Relaxed structures from a DFT study of Cu on Si's site at the Si core of the Frank partial of vacancy type in SiC (P63mc)

They can include metastable forms and reference structures, such as a clean host or a free molecule. Learned potentials proposed many of the starting structures, and made any amorphous part.

The defect in the dipole's cell (C360CuSi359, charge -3), relaxed in r2SCAN:
720
Lattice="15.9459 -19.0004 0.0069 16.0182 19.0004 0.1043 0 0 12.3107" pbc="T T T"
Si 19.471 -8.432 0.045
C 14.197 -6.488 0.046
C 21.251 -8.995 0.05
Si 24.797 -8.033 0.067
C 19.482 -6.544 0.063
Si 15.982 -5.93 0.06
Si 21.238 -5.856 0.067
C 16.033 -4.058 0.088
C 21.257 -3.992 0.079
C 10.71 -3.708 0.062
Si 17.8 -3.432 0.087
Si 12.55 -3.338 0.091
C 17.875 -1.56 0.108
Si 16.137 -0.933 0.127
Si 21.364 -0.895 0.112
C 16.122 0.932 0.14
C 8.986 2.864 0.115
C 14.286 3.411 0.142
C 19.468 3.426 0.129
Si 10.728 3.746 0.143
Si 21.23 3.991 0.127
Si 16.028 4.057 0.126
C 10.684 5.605 0.109
Si 7.113 5.747 0.065
C 16.003 5.931 0.106
C 21.262 5.857 0.102
Si 12.453 6.377 0.109
Si 17.768 6.57 0.098
C 7.125 7.655 0.064
C 12.464 8.255 0.092
C 17.763 8.465 0.084
Si 10.657 8.687 0.085
Si 15.99 9.079 0.086
C 10.661 10.566 0.069
C 12.691 -1.511 0.167
Si 10.981 -0.871 0.221
C 21.253 0.925 0.191
Si 14.388 1.551 0.175
Si 19.534 1.555 0.153
C 11.039 0.918 0.277
Si 9.22 1.022 0.389
Si 6.354 0.229 1.225
C 8.001 -3.318 1.407
Si 4.459 -2.307 1.425
C 4.498 -0.358 1.354
C 16.801 -16.757 1.491
C 18.618 -14.201 1.526
C 13.231 -14.043 1.516
Si 15.022 -13.497 1.522
Si 20.401 -13.518 1.55
C 15.039 -11.573 1.547
C 9.725 -11.103 1.528
Si 13.276 -10.832 1.54
C 7.944 -8.388 1.507
Si 11.512 -8.152 1.542
C 6.167 -5.675 1.481
Si 7.972 -5.228 1.465
C 2.634 -2.905 1.457
Si 0.794 0.321 1.452
C 25.245 0.481 1.52
C 6.351 2.286 1.48
Si 2.666 2.875 1.481
C 20.4 -11.587 1.575
Si 18.603 -10.997 1.563
C 18.597 -9.096 1.579
C 13.264 -8.932 1.557
C 23.923 -8.745 1.604
Si 16.826 -8.459 1.575
Si 22.117 -8.3 1.594
C 16.844 -6.568 1.596
C 22.117 -6.434 1.605
C 11.521 -6.265 1.557
Si 18.61 -5.934 1.604
Si 13.34 -5.834 1.587
Si 23.866 -5.699 1.606
C 18.647 -4.063 1.623
C 13.4 -3.983 1.626
C 23.843 -3.883 1.609
Si 15.185 -3.417 1.631
Si 20.399 -3.397 1.623
Si 9.819 -3.013 1.604
Si 25.493 -2.954 1.608
C 29.121 -2.947 1.602
C 20.485 -1.543 1.641
Si 24.219 -1.072 1.593
C 30.913 -0.316 1.584
Si 27.182 0.534 1.567
C 27.365 2.519 1.62
Si 29.182 3.012 1.6
Si 8.035 3.307 1.629
Si 23.879 3.785 1.609
C 8.027 5.218 1.616
C 23.925 5.643 1.613
C 18.628 5.937 1.641
Si 25.754 5.983 1.612
Si 9.773 6.099 1.641
Si 15.121 6.538 1.643
Si 20.41 6.51 1.633
C 9.795 7.982 1.626
Si 7.979 8.378 1.606
C 15.118 8.424 1.628
C 20.409 8.395 1.621
Si 23.992 8.713 1.618
Si 13.326 8.944 1.627
Si 18.653 9.077 1.621
C 13.317 10.842 1.612
C 18.64 10.976 1.608
Si 11.508 11.307 1.608
Si 22.204 11.411 1.605
Si 16.858 11.632 1.608
C 11.496 13.218 1.602
C 16.845 13.552 1.593
Si 13.221 14.091 1.6
Si 18.641 14.172 1.584
Si 14.978 16.752 1.582
C 15.277 -1.552 1.667
Si 13.551 -0.915 1.701
Si 18.729 -0.93 1.652
C 13.562 0.927 1.726
C 18.658 0.93 1.673
Si 16.939 1.564 1.682
C 11.672 3.321 1.693
C 16.876 3.442 1.669
C 22.078 3.365 1.659
Si 13.403 3.991 1.678
Si 18.626 4.059 1.66
C 13.365 5.842 1.651
C 9.952 -1.18 1.791
Si 11.825 1.507 1.789
Si 22.14 1.508 1.777
C 8.765 -0.07 2.039
C 7.285 -0.561 2.608
Si 7.183 -2.512 2.902
Si 3.569 0.304 2.928
C 14.049 -16.699 3.033
Si 15.872 -16.106 3.032
Si 8.847 -7.856 3.046
C 8.834 -5.951 3.022
Si 5.315 -4.951 3.013
C 5.349 -3.004 2.974
C 1.732 -0.33 2.973
C 3.597 2.236 3.008
Si 5.404 2.908 3.03
C 15.913 -14.176 3.058
Si 17.706 -13.56 3.069
Si 12.373 -13.313 3.06
C 17.715 -11.638 3.096
C 12.38 -11.388 3.078
Si 15.934 -10.975 3.091
Si 21.261 -10.883 3.122
Si 10.63 -10.583 3.069
C 15.934 -9.075 3.108
C 21.251 -8.995 3.128
C 10.599 -8.68 3.075
Si 14.174 -8.371 3.102
Si 19.471 -8.433 3.124
Si 24.796 -8.033 3.145
C 14.196 -6.489 3.124
C 19.481 -6.545 3.141
C 24.799 -6.165 3.145
Si 15.982 -5.931 3.138
Si 21.237 -5.858 3.145
Si 10.663 -5.575 3.095
Si 26.52 -5.251 3.146
C 10.711 -3.707 3.139
Si 22.991 -3.299 3.149
C 26.491 -3.33 3.145
Si 28.16 -2.324 3.133
C 23.143 -1.41 3.144
C 28.055 -0.278 3.116
Si 29.957 0.353 3.118
Si 24.413 1.277 3.065
C 24.69 3.1 3.145
Si 26.54 3.306 3.148
C 5.383 4.872 3.081
Si 7.114 5.747 3.143
C 7.125 7.655 3.142
C 10.661 10.565 3.147
C 21.303 10.847 3.146
C 15.972 10.98 3.149
Si 14.174 11.554 3.148
Si 19.539 11.584 3.144
C 14.152 13.486 3.137
C 19.531 13.505 3.126
Si 15.932 14.185 3.131
C 15.914 16.109 3.117
Si 17.732 16.748 3.1
C 16.031 -4.059 3.166
C 21.252 -3.997 3.158
Si 17.796 -3.435 3.167
Si 12.552 -3.337 3.17
C 17.867 -1.564 3.19
C 12.693 -1.51 3.245
Si 16.131 -0.932 3.208
Si 21.342 -0.898 3.184
C 16.101 0.931 3.225
C 21.181 0.918 3.238
Si 19.487 1.555 3.218
C 8.986 2.863 3.193
C 14.278 3.411 3.221
C 19.468 3.429 3.195
Si 10.729 3.746 3.222
Si 21.238 3.99 3.189
Si 16.017 4.059 3.205
C 26.595 5.242 3.158
C 10.684 5.605 3.187
C 15.999 5.933 3.185
C 21.264 5.857 3.171
Si 23.074 6.317 3.158
Si 12.454 6.376 3.187
Si 17.763 6.574 3.177
C 23.07 8.202 3.156
C 12.465 8.254 3.17
C 17.761 8.467 3.162
Si 10.657 8.686 3.163
Si 21.32 8.952 3.156
Si 15.988 9.079 3.164
Si 10.983 -0.871 3.3
Si 14.376 1.551 3.256
C 11.043 0.918 3.356
Si 9.222 1.022 3.468
Si 6.354 0.229 4.303
C 4.498 -0.358 4.432
Si 7.972 -5.228 4.543
C 8.001 -3.318 4.485
C 2.634 -2.905 4.534
Si 4.459 -2.307 4.503
Si 0.793 0.321 4.521
C 16.8 -16.757 4.558
C 18.618 -14.201 4.604
C 13.23 -14.044 4.596
Si 15.02 -13.498 4.604
Si 20.401 -13.518 4.628
C 15.039 -11.573 4.625
C 9.725 -11.105 4.605
Si 18.602 -10.997 4.641
Si 13.276 -10.833 4.624
C 13.264 -8.932 4.634
C 7.943 -8.389 4.585
Si 11.512 -8.153 4.62
C 11.521 -6.265 4.633
C 6.167 -5.675 4.559
C 30.909 -0.316 4.645
C 6.351 2.286 4.559
Si 2.665 2.875 4.554
C 20.4 -11.587 4.652
C 18.597 -9.096 4.657
C 23.923 -8.745 4.681
Si 16.826 -8.459 4.654
Si 22.117 -8.3 4.673
C 16.844 -6.568 4.674
C 22.117 -6.434 4.683
Si 18.61 -5.934 4.682
Si 13.34 -5.834 4.665
Si 23.865 -5.697 4.684
C 18.645 -4.063 4.703
C 13.4 -3.983 4.705
C 23.842 -3.882 4.687
Si 15.185 -3.417 4.711
Si 20.398 -3.398 4.701
Si 9.82 -3.013 4.682
Si 25.488 -2.945 4.684
C 29.12 -2.947 4.666
C 20.48 -1.546 4.719
Si 24.209 -1.061 4.68
Si 18.725 -0.93 4.731
C 25.238 0.485 4.65
Si 27.172 0.53 4.66
C 18.64 0.929 4.75
Si 22.137 1.497 4.745
C 27.363 2.515 4.662
Si 29.179 3.01 4.685
Si 8.035 3.307 4.707
C 16.872 3.442 4.742
C 22.071 3.365 4.717
Si 23.872 3.779 4.697
Si 18.622 4.06 4.729
C 8.027 5.218 4.694
C 23.924 5.641 4.694
C 13.365 5.842 4.73
C 18.627 5.938 4.715
Si 25.752 5.981 4.709
Si 9.773 6.099 4.719
Si 15.121 6.538 4.723
Si 20.409 6.51 4.706
C 9.795 7.982 4.704
Si 7.979 8.378 4.683
C 15.118 8.424 4.707
C 20.409 8.396 4.696
Si 23.991 8.712 4.697
Si 13.326 8.945 4.706
Si 18.653 9.077 4.698
C 13.316 10.842 4.69
C 18.639 10.976 4.685
Si 11.508 11.307 4.685
Si 22.204 11.41 4.683
Si 16.858 11.633 4.685
C 11.496 13.218 4.677
C 16.845 13.552 4.671
Si 13.221 14.092 4.671
Si 18.641 14.172 4.662
Si 14.977 16.752 4.653
C 15.278 -1.552 4.751
Si 13.552 -0.915 4.782
C 13.563 0.928 4.813
Si 16.929 1.564 4.762
C 11.672 3.321 4.773
Si 13.403 3.991 4.759
C 9.952 -1.18 4.869
Si 11.825 1.506 4.871
C 8.766 -0.07 5.117
C 7.285 -0.562 5.686
Si 7.182 -2.513 5.979
C 1.727 -0.328 6.049
Si 3.566 0.304 6.005
C 14.076 -16.703 6.097
Si 15.875 -16.108 6.102
C 15.912 -14.177 6.137
Si 17.703 -13.56 6.147
Si 12.366 -13.317 6.147
Si 10.626 -10.579 6.15
Si 8.847 -7.855 6.124
C 8.834 -5.95 6.099
Si 5.315 -4.95 6.091
C 5.349 -3.004 6.052
C 3.591 2.236 6.085
Si 5.401 2.907 6.107
C 17.716 -11.638 6.173
C 12.378 -11.388 6.157
Si 15.934 -10.977 6.171
Si 21.261 -10.883 6.2
C 15.934 -9.076 6.186
C 21.251 -8.995 6.206
C 10.599 -8.676 6.151
Si 14.173 -8.371 6.181
Si 19.471 -8.432 6.202
Si 24.797 -8.032 6.222
C 14.197 -6.489 6.201
C 19.482 -6.544 6.219
C 24.8 -6.165 6.221
Si 15.982 -5.93 6.216
Si 21.238 -5.855 6.224
Si 10.662 -5.576 6.173
Si 26.521 -5.248 6.222
C 16.033 -4.058 6.245
C 21.255 -3.992 6.237
C 10.711 -3.708 6.217
Si 17.799 -3.433 6.247
Si 12.551 -3.338 6.248
Si 22.996 -3.293 6.228
C 26.495 -3.327 6.218
Si 28.173 -2.325 6.2
C 23.154 -1.404 6.232
C 28.101 -0.32 6.17
Si 29.973 0.35 6.185
Si 24.415 1.283 6.24
C 24.697 3.104 6.227
Si 21.222 3.994 6.242
C 5.382 4.872 6.159
C 26.595 5.234 6.241
Si 7.113 5.747 6.22
C 21.259 5.86 6.241
Si 23.07 6.318 6.237
C 7.125 7.655 6.22
C 23.067 8.203 6.232
C 12.464 8.255 6.248
C 17.763 8.465 6.241
Si 10.657 8.687 6.241
Si 21.32 8.95 6.234
Si 15.99 9.079 6.242
C 10.661 10.566 6.225
C 21.302 10.847 6.224
C 15.972 10.981 6.227
Si 14.173 11.556 6.226
Si 19.539 11.584 6.222
C 14.15 13.492 6.214
C 19.53 13.505 6.204
Si 15.93 14.188 6.208
C 15.911 16.112 6.193
Si 17.73 16.75 6.176
C 17.874 -1.561 6.275
C 12.692 -1.511 6.324
Si 16.136 -0.932 6.291
Si 21.351 -0.892 6.251
C 16.117 0.933 6.318
C 21.191 0.922 6.259
Si 14.386 1.551 6.343
Si 19.5 1.556 6.275
C 8.986 2.863 6.272
Si 26.556 3.281 6.254
C 14.284 3.411 6.302
C 19.458 3.428 6.26
Si 10.729 3.746 6.301
Si 16.026 4.057 6.286
C 10.684 5.605 6.266
C 16.003 5.932 6.264
Si 12.454 6.377 6.266
Si 17.768 6.571 6.256
Si 10.982 -0.871 6.378
C 11.041 0.918 6.436
Si 9.221 1.022 6.546
Si 6.352 0.229 7.38
C 4.496 -0.358 7.509
C 16.791 -16.756 7.64
C 6.165 -5.674 7.636
Si 7.972 -5.228 7.621
C 8 -3.319 7.563
C 2.632 -2.904 7.612
Si 4.458 -2.307 7.581
Si 0.791 0.322 7.601
C 6.349 2.286 7.636
C 27.448 2.404 7.619
Si 2.659 2.875 7.634
C 18.617 -14.201 7.681
C 13.221 -14.054 7.673
Si 15.007 -13.503 7.682
Si 20.4 -13.519 7.705
C 15.039 -11.576 7.702
C 20.4 -11.587 7.73
C 9.711 -11.089 7.672
Si 18.602 -10.998 7.719
Si 13.274 -10.836 7.705
C 18.597 -9.095 7.735
C 13.263 -8.932 7.711
Si 16.826 -8.459 7.731
C 7.94 -8.384 7.662
Si 11.51 -8.156 7.699
C 11.52 -6.266 7.712
Si 13.339 -5.836 7.742
C 29.12 -2.939 7.747
C 30.914 -0.313 7.726
C 25.35 0.449 7.7
Si 27.273 0.529 7.688
Si 22.202 1.521 7.698
C 16.844 13.553 7.749
Si 18.64 14.172 7.74
Si 14.977 16.756 7.732
C 23.923 -8.745 7.759
Si 22.117 -8.299 7.75
C 16.846 -6.567 7.752
C 22.119 -6.433 7.76
Si 18.613 -5.931 7.76
Si 23.868 -5.697 7.76
C 18.652 -4.059 7.781
C 13.399 -3.984 7.782
C 23.849 -3.882 7.762
Si 15.185 -3.418 7.789
Si 20.407 -3.389 7.781
Si 9.819 -3.014 7.76
Si 25.497 -2.946 7.761
C 15.277 -1.553 7.828
C 20.501 -1.53 7.804
Si 24.238 -1.048 7.768
Si 18.744 -0.927 7.812
C 18.704 0.935 7.845
Si 29.161 2.994 7.753
Si 8.034 3.307 7.785
C 16.888 3.441 7.825
C 22.047 3.374 7.759
Si 23.846 3.785 7.759
Si 13.406 3.991 7.837
Si 18.64 4.054 7.81
C 8.026 5.218 7.771
C 23.915 5.646 7.769
C 13.366 5.842 7.808
C 18.633 5.933 7.796
Si 25.747 5.984 7.795
Si 9.773 6.099 7.797
Si 15.122 6.537 7.801
Si 20.416 6.502 7.787
C 9.795 7.983 7.782
Si 7.979 8.378 7.761
C 15.119 8.424 7.784
C 20.412 8.391 7.776
Si 23.992 8.717 7.771
Si 13.326 8.945 7.783
Si 18.655 9.075 7.777
C 13.317 10.843 7.767
C 18.64 10.976 7.763
Si 11.509 11.309 7.762
Si 22.203 11.412 7.761
Si 16.858 11.633 7.763
C 11.496 13.22 7.754
Si 13.219 14.097 7.751
C 9.951 -1.18 7.947
Si 13.552 -0.916 7.86
C 13.563 0.926 7.891
Si 11.826 1.506 7.949
Si 16.967 1.564 7.851
C 11.674 3.321 7.851
C 8.764 -0.071 8.194
C 7.283 -0.562 8.763
C 5.348 -3.004 9.129
Si 7.181 -2.513 9.057
C 1.727 -0.327 9.128
Si 3.565 0.305 9.084
C 14.053 -16.705 9.188
Si 15.861 -16.107 9.187
C 15.91 -14.178 9.214
Si 17.701 -13.561 9.224
Si 12.317 -13.352 9.215
C 12.384 -11.391 9.234
Si 15.933 -10.978 9.246
Si 10.626 -10.596 9.224
C 10.597 -8.682 9.23
Si 8.847 -7.857 9.201
C 8.833 -5.95 9.177
Si 10.662 -5.576 9.25
Si 5.314 -4.95 9.168
C 3.59 2.236 9.163
Si 5.4 2.907 9.185
C 5.382 4.872 9.236
C 17.715 -11.638 9.251
Si 21.261 -10.883 9.277
C 15.934 -9.076 9.264
C 21.252 -8.994 9.284
Si 14.172 -8.372 9.257
Si 19.472 -8.431 9.279
Si 24.797 -8.032 9.299
C 14.197 -6.489 9.279
C 19.484 -6.543 9.296
C 24.802 -6.164 9.299
Si 15.983 -5.93 9.293
Si 21.24 -5.854 9.301
Si 26.524 -5.247 9.3
C 16.034 -4.058 9.322
C 21.262 -3.99 9.314
C 10.71 -3.709 9.295
Si 17.8 -3.432 9.323
Si 12.55 -3.338 9.325
Si 23.007 -3.298 9.303
C 26.501 -3.326 9.298
Si 28.176 -2.311 9.289
C 17.877 -1.56 9.348
C 23.178 -1.411 9.302
Si 21.398 -0.884 9.335
C 28.115 -0.285 9.275
Si 29.976 0.353 9.273
Si 25.122 1.421 9.251
C 8.985 2.863 9.348
C 24.464 3.052 9.306
Cu 26.546 3.259 9.3
C 19.491 3.425 9.35
Si 21.257 3.975 9.337
C 26.548 5.334 9.315
C 10.684 5.605 9.343
Si 7.113 5.747 9.298
C 21.271 5.848 9.326
C 16.004 5.931 9.341
Si 23.076 6.322 9.312
Si 12.454 6.377 9.343
Si 17.77 6.569 9.333
C 7.125 7.655 9.297
C 23.07 8.207 9.312
C 12.464 8.255 9.326
C 17.764 8.464 9.318
Si 10.657 8.687 9.318
Si 21.323 8.951 9.312
Si 15.99 9.079 9.319
C 10.662 10.566 9.302
C 21.301 10.847 9.301
C 15.973 10.981 9.305
Si 14.173 11.557 9.303
Si 19.539 11.584 9.299
C 14.15 13.493 9.292
C 19.53 13.506 9.282
Si 15.93 14.189 9.286
C 15.911 16.113 9.272
Si 17.73 16.751 9.255
C 12.69 -1.512 9.401
Si 16.139 -0.934 9.365
C 16.124 0.931 9.388
C 21.406 0.949 9.369
Si 14.39 1.55 9.416
Si 19.614 1.559 9.364
C 14.288 3.411 9.378
Si 10.729 3.746 9.378
Si 16.03 4.057 9.362
Si 10.98 -0.871 9.455
C 11.039 0.918 9.512
Si 9.22 1.022 9.623
Si 6.352 0.229 10.458
C 8 -3.319 10.64
C 4.496 -0.358 10.587
C 16.792 -16.756 10.719
C 7.94 -8.383 10.741
C 6.165 -5.674 10.714
Si 7.971 -5.228 10.698
C 2.632 -2.904 10.69
Si 4.458 -2.307 10.658
Si 0.792 0.323 10.682
C 6.349 2.286 10.714
Si 2.66 2.875 10.711
C 18.617 -14.201 10.758
C 13.222 -14.052 10.75
Si 15.009 -13.503 10.754
Si 20.4 -13.518 10.782
C 15.039 -11.575 10.78
C 20.4 -11.587 10.807
C 9.712 -11.087 10.771
Si 18.602 -10.997 10.795
Si 13.274 -10.835 10.768
C 18.597 -9.095 10.812
C 13.264 -8.931 10.79
C 23.924 -8.745 10.836
Si 16.826 -8.459 10.808
Si 22.117 -8.3 10.827
Si 11.51 -8.155 10.773
C 16.846 -6.566 10.829
C 22.119 -6.433 10.838
C 11.52 -6.266 10.789
Si 18.613 -5.931 10.837
Si 13.339 -5.836 10.82
Si 23.869 -5.699 10.839
C 23.85 -3.884 10.842
Si 9.819 -3.014 10.837
Si 25.502 -2.956 10.84
C 29.121 -2.94 10.83
Si 24.25 -1.063 10.817
C 30.916 -0.313 10.812
C 25.377 0.435 10.795
Si 29.164 2.995 10.843
C 8.026 5.218 10.849
Si 25.748 5.989 10.835
Si 7.979 8.379 10.838
C 13.317 10.843 10.845
C 18.64 10.975 10.841
Si 11.509 11.308 10.84
Si 22.203 11.412 10.838
Si 16.858 11.633 10.841
C 11.497 13.22 10.833
C 16.844 13.553 10.827
Si 13.22 14.097 10.83
Si 18.64 14.172 10.817
Si 14.978 16.757 10.813
C 18.653 -4.058 10.856
C 13.399 -3.984 10.859
Si 15.185 -3.418 10.865
Si 20.408 -3.387 10.854
C 15.277 -1.554 10.902
C 20.506 -1.526 10.869
Si 13.551 -0.916 10.935
Si 18.748 -0.928 10.883
Si 27.287 0.534 10.856
C 18.723 0.935 10.897
Si 16.977 1.563 10.911
Si 8.034 3.307 10.862
C 11.674 3.321 10.927
C 16.891 3.44 10.899
C 22.056 3.374 10.918
Si 23.853 3.794 10.854
Si 13.406 3.991 10.912
Si 18.644 4.052 10.889
C 23.916 5.651 10.852
C 13.366 5.842 10.884
C 18.635 5.932 10.873
Si 9.773 6.099 10.874
Si 15.122 6.537 10.877
Si 20.417 6.501 10.864
C 9.795 7.983 10.859
C 15.118 8.424 10.861
C 20.412 8.39 10.852
Si 23.992 8.718 10.854
Si 13.326 8.945 10.861
Si 18.655 9.074 10.854
C 9.95 -1.181 11.024
C 13.562 0.926 10.963
Si 11.825 1.506 11.024
Si 22.221 1.527 11.026
C 27.452 2.406 10.975
C 8.763 -0.071 11.271
C 7.284 -0.562 11.841
Si 7.182 -2.513 12.134
Si 5.314 -4.95 12.245
C 5.349 -3.004 12.207
C 1.729 -0.328 12.208
Si 3.566 0.305 12.162
Si 24.49 1.286 12.214
C 3.591 2.237 12.241
C 14.079 -16.702 12.28
Si 15.877 -16.107 12.271
C 15.913 -14.176 12.291
Si 17.704 -13.559 12.3
Si 12.369 -13.314 12.284
C 17.716 -11.637 12.328
C 12.379 -11.386 12.309
Si 15.934 -10.976 12.321
Si 10.627 -10.577 12.299
C 15.934 -9.075 12.341
C 10.6 -8.675 12.311
Si 14.173 -8.371 12.333
Si 8.847 -7.855 12.278
C 8.834 -5.95 12.256
Si 10.662 -5.576 12.327
Si 5.401 2.907 12.262
Si 26.568 3.289 12.347
C 5.382 4.872 12.314
Si 17.731 16.75 12.333
Si 21.261 -10.883 12.354
C 24.801 -6.165 12.379
Si 26.523 -5.251 12.38
Si 22.999 -3.298 12.379
C 26.498 -3.329 12.38
Si 28.177 -2.326 12.377
C 23.163 -1.409 12.371
C 28.11 -0.319 12.378
Si 29.979 0.35 12.363
C 24.703 3.105 12.374
C 26.597 5.238 12.385
Si 23.071 6.322 12.388
C 23.067 8.205 12.392
Si 21.32 8.951 12.39
C 21.302 10.847 12.379
C 15.972 10.981 12.382
Si 14.173 11.556 12.381
Si 19.539 11.584 12.377
C 14.15 13.492 12.37
C 19.53 13.505 12.359
Si 15.93 14.188 12.364
C 15.912 16.112 12.352
